Simulation summary

Within LDA + Landauer transport, substitutional Ni on the Al site at the Σ5(310)[001] symmetric tilt grain boundary of CsCl-type RuAl (1.18 at/nm² of solute) (remark: the same calculation in r2SCAN missed its lab check on pure metals' clean boundaries; what a magnetic solute adds depends strongly on the functional; the functionals differ on the solute's moment; may not be converged; its magnetic state is unsure) is found to have a change in specific resistance relative to the clean grain boundary of 0.030 fΩ m², a resistance-area product of 2.25 fΩ m², a mean reflection coefficient for electrons of 74.7 % and a Landauer conductance divided by cross-sectional area of 0.3320 ×10¹⁵ S/m².
Within PBEsol + Landauer transport, nitrogen at the Σ3 (111) coherent twin boundary with a [1-10] tilt axis in fcc copper (interstitial occupancy, solute areal density of 1.51×10¹⁴ cm⁻²) (remark: the same calculation in r2SCAN missed its lab check on pure metals' clean boundaries; may not be converged) is found to have a change in specific resistance relative to the clean grain boundary of 0.234 fΩ m², a resistance-area product of 0.260 fΩ m², a mean reflection coefficient for electrons of 22.5 % and a Landauer conductance divided by cross-sectional area of 0.8634 ×10¹⁵ S/m².
Within LAK + Landauer transport, Ta at the (21-31) twin GB in Ru (hcp) (dopant on Ru site, 3.21 dopant atoms/nm²) (remark: the same calculation in r2SCAN missed its lab check on pure metals' clean boundaries; may not be converged) is found to have a change in specific resistance relative to the clean grain boundary of 0.13 fΩ m², a resistance-area product of 0.908 fΩ m², a mean reflection coefficient for electrons of 58.0 % and a Landauer conductance divided by cross-sectional area of 0.6381 ×10¹⁵ S/m².
Cu substituting for Ni at the Σ9 (221)[1-10] symmetric tilt grain boundary in CsCl-type NiAl (1.35 solute atoms per nm²) was studied in r2SCAN + Landauer transport (remark: this method missed its lab check on pure metals' clean boundaries; a lower structure may exist; may not be converged), where its change in specific resistance relative to the clean grain boundary equals -0.040 fΩ m², its resistance-area product equals 1.08 fΩ m², its mean reflection coefficient for electrons equals 53.3 % and its Landauer conductance divided by cross-sectional area equals 0.4953 ×10¹⁵ S/m².
Within r2SCAN + Landauer transport, N segregated to the Σ11 (113)[1-10] symmetric tilt GB in face-centred cubic Ir (interstitial occupancy, solute areal density of 8.16×10¹⁴ cm⁻²) (remark: this method missed its lab check on pure metals' clean boundaries; may not be converged) is found to have a change in specific resistance relative to the clean grain boundary of 0.243 fΩ m², a resistance-area product of 0.527 fΩ m², a mean reflection coefficient for electrons of 51.8 % and a Landauer conductance divided by cross-sectional area of 0.9819 ×10¹⁵ S/m².
Within r2SCAN + Landauer transport, Al on the Ni site at the (011) twin boundary in MnP-type NiSi (3.01 at/nm² of solute) (remark: this method missed its lab check on pure metals' clean boundaries; may not be converged) is found to have a change in specific resistance relative to the clean grain boundary of 0.070 fΩ m², a resistance-area product of 1.91 fΩ m², a mean reflection coefficient for electrons of 51.8 % and a Landauer conductance divided by cross-sectional area of 0.2716 ×10¹⁵ S/m².
aluminum in the core of the Σ = 19 (116)[1-10] symmetric tilt CSL boundary in bcc molybdenum (dopant on Mo site, 1.63 dopant atoms/nm²) was studied in PBEsol + Landauer transport (remark: the same calculation in r2SCAN missed its lab check on pure metals' clean boundaries; may not be converged), where its change in specific resistance relative to the clean grain boundary equals 0.064 fΩ m², its resistance-area product equals 0.884 fΩ m², its mean reflection coefficient for electrons equals 52.9 % and its Landauer conductance divided by cross-sectional area equals 0.5986 ×10¹⁵ S/m².
oxygen interstitial impurity at the Σ75 asymmetric boundary in bcc tungsten ((3 -4 0)/(2 -11 10), 52.2° misorientation) (position 15 in the MLIP stability order of 117 sites (most stable = 1), coverage of 0.66 solute atoms per nm²) was studied in PBEsol + Landauer transport (remark: the same calculation in r2SCAN missed its lab check on pure metals' clean boundaries), where its change in specific resistance relative to the clean grain boundary equals 0.013 fΩ m², its resistance-area product equals 1.49 fΩ m², its mean probability of electron backscattering into the (3 -4 0) grain for incidence from that grain equals 56.8 %, its mean probability of electron backscattering into the (2 -11 10) grain for incidence from that grain equals 57.4 % and its Landauer conductance divided by cross-sectional area equals 0.3832 ×10¹⁵ S/m².
tungsten on the Co sublattice at the Σ11 (113)[1-10] symmetric tilt grain boundary in fluorite CoSi2 (2.13 at/nm² of solute) was studied in r2SCAN + Landauer transport (remark: this method missed its lab check on pure metals' clean boundaries; may not be converged), where its change in specific resistance relative to the clean grain boundary equals -0.16 fΩ m², its resistance-area product equals 1.83 fΩ m², its mean reflection coefficient for electrons equals 59.5 % and its Landauer conductance divided by cross-sectional area equals 0.3252 ×10¹⁵ S/m².
Within PBEsol + Landauer transport, substitutional S on Cu sites at the θ-CuAl2 (101)[010] symmetric tilt boundary (1.08 at/nm² of solute) (remark: the same calculation in r2SCAN missed its lab check on pure metals' clean boundaries; a lower structure of the clean boundary exists; may not be converged) is found to have a change in specific resistance relative to the clean grain boundary of 0.107 fΩ m², a resistance-area product of 0.744 fΩ m², a mean reflection coefficient for electrons of 43.0 % and a Landauer conductance divided by cross-sectional area of 0.5773 ×10¹⁵ S/m².
the Σ5 (210) symmetric tilt grain boundary about the [001] axis in L12 Al3Sc, with Co substituting for Sc (0.89 at/nm² of solute) was studied in r2SCAN + Landauer transport (remark: this method missed its lab check on pure metals' clean boundaries; may not be converged), where its change in specific resistance relative to the clean grain boundary equals 0.48 fΩ m², its resistance-area product equals 2.02 fΩ m², its mean reflection coefficient for electrons equals 53.7 % and its Landauer conductance divided by cross-sectional area equals 0.2665 ×10¹⁵ S/m².
C at the symmetric Σ9 (221)[1-10] tilt GB in Rh (fcc) (interstitial occupancy, solute areal density of 4.62×10¹⁴ cm⁻²) was studied in LAK + Landauer transport (remark: the same calculation in r2SCAN missed its lab check on pure metals' clean boundaries; may not be converged), where its change in specific resistance relative to the clean grain boundary equals 0.123 fΩ m², its resistance-area product equals 0.520 fΩ m², its mean reflection coefficient for electrons equals 54.2 % and its Landauer conductance divided by cross-sectional area equals 1.042 ×10¹⁵ S/m².
Within LAK + Landauer transport, S replacing Si at the (131) twin boundary of C54-type TiSi2 (2.74 solutes/nm², a < b < c setting) (remark: the same calculation in r2SCAN missed its lab check on pure metals' clean boundaries; may not be converged) is found to have a change in specific resistance relative to the clean grain boundary of 0.23 fΩ m², a resistance-area product of 2.14 fΩ m², a mean reflection coefficient for electrons of 57.3 % and a Landauer conductance divided by cross-sectional area of 0.2681 ×10¹⁵ S/m².
substitutional Ir on the Al site at the 52.2° Σ75 (3 -4 0)/(2 -11 10) asymmetric grain boundary in CsCl-type IrAl (2.98 antisites per square nanometer, most stable of the structures examined) was studied in LAK + Landauer transport (remark: the same calculation in r2SCAN missed its lab check on pure metals' clean boundaries; includes any change in the boundary's own structure; may not be converged), where its change in specific resistance relative to the clean grain boundary equals -1.37 fΩ m².